According to r²SCAN, NaEuMo₂O₈ (sodium europium molybdate) (I4̄) has a net magnetization of 0.5 μ_B/atom.
At the r2SCAN+U level, NaFe₃(SO₄)₂(OH)₆ (C2) shows a net magnetization of 0.0 μ_B/atom.
According to r2SCAN+U, GaCrIrO₆ (P4₂nm) has a net magnetization of 0.0 μ_B/atom.
At the r2SCAN+rVV10 level, K₃EuP₂S₈ (P2₁) shows a net magnetization of 0.4 μ_B/atom.
According to r²SCAN, MoMnCo₄ (F4̄3m) has a net magnetization of 1.6 μ_B/atom.
According to r²SCAN, La₁₃Al₂ (P1̄) has a net magnetization of 0.0 μ_B/atom.
At the r2SCAN+U level, Ti₃V₂W(PO₄)₆ (R3) shows a net magnetization of 0.1 μ_B/atom.
According to r²SCAN, Co₅Ir₄ (I4/mmm) has a net magnetization of 1.3 μ_B/atom.
At the r²SCAN level, ScZrTiAl (P4/nmm) shows a net magnetization of 0.0 μ_B/atom.
At the r²SCAN level, EuIrGa₂ (Cmcm) shows a net magnetization of 1.7 μ_B/atom.
At the r²SCAN level, Ti6MnRh5 (Cmmm) shows a net magnetization of 0.0 μ_B/atom.
At the r2SCAN+rVV10 level, US₂Cl₂ (C2/m) shows a net magnetization of 0.0 μ_B/atom.